1. clean (110) surface of RuAl, surface Ru atom (bonded to 6 Al and 4 Ru, and to O and C of the adsorbate; 0.1 Å above the adsorbate-free surface's top heavy atom; one of 2 alike) beside reacted Cr(CO)6 (split into C5CrO5 (on Al and Ru) and CO (on Al and Ru)), θ = 1.00 nm⁻²: r²SCAN+rVV10 (remark: other products may be lower) shortest bond length Ru-Al 2.55 Å, longest bond length Ru-Al 2.66 Å, shortest bond length Ru-Ru 2.93 Å, longest bond length Ru-Ru 3.04 Å, bond length Ru-O (to the adsorbate) 2.16 Å, bond length Ru-C (to the adsorbate) 2.35 Å